Computed values

With HSE06, we obtain for the Mg–Y complex (MgHf–YHf) in monoclinic HfO$_2$ (charge 0, spin 1/2, about C1 symmetry, nucleus: Hf with 7 O at 2.05 to 2.29 Å, 2.29 Å from the atom with the most spin) (remark: the isotropic part lacks core polarization) a hafnium-177 hyperfine interaction tensor eigenvalue closest to zero of -7.02 MHz, an intermediate-magnitude principal value of the ¹⁷⁷Hf hyperfine tensor of -7.87 MHz and a largest-magnitude principal value of the ¹⁷⁷Hf hyperfine tensor of -8.18 MHz.